C16H8Te3 (space group P212121) / DFT-LDA (remark: doubtful) / hole mass (harmonic mean over directions): 2.031 m_e
CaWO4 (space group I41/a) / DFT-LDA (remark: doubtful) / hole mass (harmonic mean over directions): 1.960 m_e
tetragonal UK2O4 (space group I4/mmm, no. 139) / GGA-PBEsol (remark: doubtful) / hole mass (harmonic mean over directions): 4.130 m_e
trigonal Y2STeH2 (space group P-3m1, no. 164) / r²SCAN / hole mass (harmonic mean over directions): 0.426 m_e
monoclinic Ta2SrO6 (space group C2/m, no. 12), +1% equibiaxial strain in (100) / r²SCAN (remark: doubtful) / hole mass (harmonic mean over directions): 1.294 m_e
thortveitite (Sc2Si2O7), at a pressure of 5 GPa / HLE17 / hole mass (harmonic mean over directions): 3.644 m_e
wurtzite LiBr (space group P63mc), at 4.5 GPa / GGA-PBEsol / hole mass (harmonic mean over directions): 0.871 m_e
Li2SnGeS4 (space group Cm), -1% biaxial strain in the (100) plane / HSE (remark: doubtful) / hole mass (harmonic mean over directions): 0.626 m_e